LaMg2Bi2 [P-3m1] was studied in r²SCAN+rVV10, where its plasma frequency along a equals 3.89 eV, its plasma frequency along b equals 3.89 eV, its plasma frequency along c equals 1.14 eV and its highest plasma frequency of any direction equals 3.89 eV.